Simulation summary

LDA gives neutral V(Te) (next to 3 Nb) in NbWTe4 (P-6m2) (24-atom simulation cell, with respect to the elemental phases) (remark: doubtful: it includes the strain energy of another functional's geometry) a formation energy of 2.17 eV.
MACE-MPA-0+D3(BJ) (machine-learned potential) predicts that neutral V(Hf) in ordered Hf0.5Zr0.5O2 (Cmmm) (24-atom simulation cell, with respect to the elemental phases) has a formation energy of 17.00 eV.
LAK gives neutral As(Pd) (next to 2 As and 2 P) in Sr2Pd4As2SbP (P4mm) (30-atom simulation cell, with respect to the elemental phases) (remark: doubtful: it includes the strain energy of another functional's geometry) a formation energy of 2.05 eV.
LAK gives neutral Zr(Hf) (site 2 of 2) in HfZrS2Te2 (Pm) (24-atom simulation cell, with respect to the elemental phases) (remark: doubtful: it includes the strain energy of another functional's geometry) a formation energy of -0.08 eV.
r²SCAN+rVV10 predicts that neutral Zr(i) in Zr3Te2S (R32) (24-atom simulation cell, with respect to the elemental phases) (remark: doubtful: the reference from which the result counts may be unsound) has a formation energy of 4.43 eV.
MS2 gives neutral Co(Fe) in LiMgPdSn-type VFeCoSi (32-atom simulation cell, with respect to the elemental phases) (remark: doubtful: it includes the strain energy of another functional's geometry) a formation energy of -0.26 eV.
PET-MAD-S 1.6 (machine-learned potential) gives a neutral Hf vacancy (next to 2 C and 4 N) in Hf4CN3 (Cmmm) (32-atom cell, from the pure elements) a formation energy of 3.49 eV.
PBE predicts that neutral V(O) (site 4 of 8) in HfZr2TiO8 (Pm) (24-atom simulation cell, with respect to the elemental phases) has a formation energy of 4.42 eV.
MACE-MPA-0 (machine-learned potential) gives neutral V(Se) (site 1 of 3) in a sheet of ordered MoSe1.75S0.25 (36-atom simulation cell, with respect to the elemental phases) a formation energy of 2.28 eV.
PET-OMat-S (machine-learned potential) gives neutral V(Ti) (5-fold site) in BaSrTi2O6 (P4mm) (30-atom simulation cell, with respect to the elemental phases) a formation energy of 14.05 eV.
SevenNet-l3i5 (machine-learned potential) predicts that a neutral Sb-on-Te antisite (site 2 of 2) in a sheet of Sb3GaSe4Te2 (20-atom cell, from the pure elements) has a formation energy of 0.75 eV.
r2SCAN predicts that neutral O(i) in ordered Ge2.5Si0.5N4 (I-4) (28-atom simulation cell, with respect to the elemental phases) has a formation energy of 1.25 eV.
PBEsol predicts that neutral V(As) (site 1 of 2) in CsAsSe2 (P21/c) (32-atom simulation cell, with respect to the elemental phases) has a formation energy of 1.16 eV.
MACE-MPA-0 (machine-learned potential) gives neutral v(V) in VNiSi (F-43m) (24-atom simulation cell, with respect to the elemental phases) a formation energy of 1.18 eV.
PBEsol+D3(BJ) gives neutral In(Ga) in InGaAl2O6 (R3) (40-atom simulation cell, with respect to the elemental phases) (remark: doubtful: it includes the strain energy of another functional's geometry) a formation energy of 0.78 eV.
PBEsol predicts that a neutral N interstitial in GaAl3N4 (P3m1) (under +3% of biaxial strain in the (0001) plane, 32-atom cell, from the pure elements) has a formation energy of 4.10 eV.